First-principles data

SevenNet-l3i5 (machine-learned potential) predicts that HfSn2GeO8 [Imm2] has a compression modulus of 188 GPa.
r²SCAN predicts that the TiHf2C3 (10-10) surface [P-3m1, no. 164] (11.1-Å-thick slab) has a surface formation energy of 4.1 J m-2.
DFT-LDA predicts that the bcc Sr (001) surface (11.7-Å-thick slab) (remark: doubtful: it includes the strain energy of another functional's geometry) has a surface formation energy of 0.4 J m-2.
GGA-PBEsol gives TiO2 [I4/m, no. 87] a unit-cell edge length a of 8.663 Å and a lattice constant c of 3.762 Å. As measured, TiO2 (I4/m) has a = 10.18, c = 2.97 Å (TiO2-H (hollandite)).
GGA-PBEsol gives the neutral nitrogen vacancy (next to 1 Ge and 3 Si) in GeSi2N4 [Imma, no. 74] (supercell size: 28 atoms) an average nearest-neighbor outward relaxation at the defect site of 0.017 Å and a maximum host-atom displacement of 0.124 Å.
MACE-MPA-0 (machine-learned potential) predicts that Hf3Ge3N8 [R3, no. 146] has a ΔEf of -0.7 eV atom⁻¹.
rev-vdW-DF2 predicts that a sheet of Ni2SSe [P4mm] (2 layers) has an electronic density of states near the Fermi level (within about 0.2 eV) of 1.215 states/eV per atom.
r²SCAN predicts that TiNi8GeSi6 [R3, no. 146] has an average volume per atom of 12 Å³/atom.
GGA-PBEsol predicts that the ZnNiAs2Te2 (110) surface [Pmn2_1, no. 31] (8.2-Å-thick slab) has an E_vac − E_CBM of 4.9 eV.
GGA-PBEsol predicts that NiPtGeSi [Pmn2_1, no. 31] (remark: without LO-TO splitting) has a highest phonon wavenumber at q = 0 (without LO–TO splitting) of 446 1/cm.
GGA-PBEsol gives Co substituting for Pd in PdNi2 [P-3m1] (11.1% Co) an electronic density of states near the Fermi level (within about 0.4 eV) of 1.450 states/eV per atom, a spin polarization around the Fermi energy of -65.62 %, a total spin moment per cell of 16.96 μB and a maximum spin magnetic moment on a single atom of 1.919 μB.
PW91 gives the (10-10) surface of InGa5P3As3 [P31m] (18.1 Å film) an E_vac − E_CBM of 4.1 eV.